DFT results

r²SCAN+D3(BJ)-ATM gives monoclinic CuAuS$_{2}$F$_{2}$ (P2/m, monoclinic) (1 + 1 superlattice) an energy of formation of -0.64 eV per atom.